Calculated properties

DFT (r2SCAN) predicts that a (110)-oriented surface of rubidium cobalt hydride Rb3CoH6 (Fm-3m) (t_film = 8.9 Å) has a surface energy σ of 0.44 J/m^2.

hybrid DFT (HSE06) predicts that a (11-20)-oriented surface of Ru-Co compound Ru2Co (P-6m2) (t_film = 7.9 Å) has a N(E) within ~0.2 eV of E_F of 0.524 states/eV per atom, a spin polarization around the Fermi energy of 4.14 % and a largest local spin magnetic moment μ_spin of 2.238 μ_B.

DFT-PBEsol gives a (100)-oriented surface of rubidium sodium oxide RbNaO (P4/nmm) (t_film = 8.1 Å) a surface energy σ of 0.29 J/m^2.

DFT (r2SCAN) gives the Y-Co-Ga compound YCo2Ga2 (I4/mmm) a bulk modulus B_0 of 123 GPa.

GAM predicts that a niobium substitutional on yttrium in fergusonite-type YVO4 (sublattice concentration 1/4) has a computed largest energy gap near the Fermi level of 1.949 eV and a computed energy gap between occupied and unoccupied states of 0.000 eV. Experiment gives undoped YVO4 (I41/amd) a band gap of 3.5 eV (host of activated phosphor).

DFT (r2SCAN) predicts that a (110)-oriented surface of Zr-Au-Ga compound ZrAu2Ga (Fm-3m) (t_film = 9.3 Å) has a N(E) within ~0.2 eV of E_F of 0.652 states/eV per atom.

DFT-PBEsol predicts that a (110)-oriented film of Ba-Ga-Al compound BaGa2Al4 (thickness: approx. 9 Å, indexing: ordered cell, substitution: In for outermost Ga) has a vacuum work function of 3.90 eV.

rVV10 predicts that an antimony substitutional on selenium (site 7 of 7) in Hf3ZrSSe7 (P3m1) (sublattice concentration 1/21) has a substitution energy E_sub of 2.52 eV.

AM05 predicts that Ti4Nb4Mo4CoCu3 (P-43m) (remark: doubtful: it includes the strain energy of another functional's geometry) has a mixing enthalpy with respect to F-43m TiNbMoCo and F-43m TiNbMoCu of 9.892 meV atom⁻¹.

hybrid DFT (HSE06) gives the neutral aluminum vacancy (site 1 of 3) in indium gallium aluminum nitride InGa3Al3N7 (R3m) (42-atom simulation cell) a computed largest energy gap near the Fermi level of 0.528 eV, a computed energy gap between occupied and unoccupied states of 0.309 eV, a net μ_spin per cell of 3 μ_B and a largest local spin magnetic moment μ_spin of 0.625 μ_B.

DFT-PBEsol predicts that the (001) surface of Sr2Bi3 (Pnna) (6.6 Å film) has a surface energy σ of 0.70 J/m^2.

r2SCAN+D3(BJ)-ATM predicts that Ga5As4Sb(100) surface (I-4) (t_film = 9.1 Å) (remark: doubtful: it includes the strain energy of another functional's geometry) has a surface energy σ of 1.08 J/m^2.

DFT (r2SCAN) gives Y2Sc4AsS5 (P1) a bulk modulus B_0 of 98 GPa.

r2SCAN+D3(BJ)+SOC gives a gold substitutional on silver in Sc-Ag-Cu-Al compound Sc4Ag2CuAl (R-3m) (sublattice concentration 1/8) (remark: doubtful: it includes the strain energy of another functional's geometry) a substitution energy E_sub of -1.34 eV.

r2SCAN+D3(BJ) gives a nanosheet of magnesium cadmium chloride MgCd2Cl6 (C2/m) (3-layer slab) a cleaving energy of 0.21 J/m^2.

r2SCAN+D4 predicts that the (110) surface of La5As4S (I4/mmm) (9.1 Å film) has a surface energy σ of 0.73 J/m^2.

r2SCAN+rVV10 gives hexagonal WC a N(E) within ~0.4 eV of E_F of 0.147 states/eV per atom.

DFT (r2SCAN) predicts that MoW3 (Fm-3m) has an atomic volume of 15.8 Å3/atom.

DFT-PBEsol predicts that an iodine substitutional on selenium (site 2 of 2) in Y8GaSe4S3 (R-3m) (sublattice concentration 1/8) has a substitution energy E_sub of 1.92 eV.

PET-OMat-S (machine-learned potential) gives a (110)-oriented surface of Co-Fe compound CoFe (Pm-3m) (t_film = 5.9 Å) a surface energy σ of 2.35 J/m^2.

DFT-PBEsol predicts that a neutral carbon interstitial in Yb-Bi compound Yb4Bi3 (I-43d) (28-atom supercell, Yb-rich conditions) has an energy of formation of 2.86 eV.

vdW-DF2 predicts that K4OBr2 (I4/mmm) (remark: doubtful: it includes the strain energy of another functional's geometry) has an E_f of -1.78 eV atom⁻¹.

DFT (r2SCAN) gives a rhodium substitutional on cobalt (site 1 of 2) in G-phase Ti6Co7Al16 (sublattice concentration 1/7) a N(E) within ~0.4 eV of E_F of 0.708 states/eV per atom.

hybrid DFT (HSE06) predicts that a zinc substitutional on copper in strontium copper arsenide SrCu4As2 (P4_2/mnm) (sublattice concentration 1/16) has a substitution energy E_sub of 0.01 eV.

SCAN gives a neutral Fe vacancy in La2Fe2GeSi (P4mm) (24-atom cell, from the pure elements) (remark: doubtful: it includes the strain energy of another functional's geometry) an energy of formation of 0.79 eV.

hybrid DFT (HSE06) predicts that the cesium rubidium calcium hydride CsRb3Ca2H8 (Amm2) has a computed E_g of 4.18 eV.

hybrid DFT (HSE06) gives a phosphorus substitutional on oxygen (next to 2 Ru) in barium zirconium ruthenium oxide Ba3ZrRu2O9 (P6_3/mmc) (sublattice concentration 1/18) (remark: doubtful: the cells may differ in a second way, such as a distortion that only some of them made, so their differences needn't come from the stated change) a substitution energy E_sub of 3.86 eV.

DFT (r2SCAN) gives a (100)-oriented surface of Co-Ni-Al compound Co2NiAl (I-4m2) (t_film = 5.4 Å) a magnetization M of 0.94 μB per atom.

DFT-PBEsol gives a neutral yttrium self-interstitial in Be2Y2SiO7 (P-42_1m) (48-atom simulation cell) a computed largest energy gap near the Fermi level of 3.754 eV and a computed energy gap between occupied and unoccupied states of 0.086 eV.

DFT (LDA) predicts that a sheet of PdCuBr6 (C2/m) (2 layers) (remark: doubtful) has a vacuum work function of 6.16 eV.

DFT-PBEsol gives Hf2TaNbCr2N6 (C2) an atomic volume of 10.3 Å3/atom.

hybrid DFT (HSE06) gives a (100)-oriented surface of hafnium molybdenum germanide HfMoGe (Pnma) (t_film = 3.5 Å) a vacuum work function of 3.48 eV.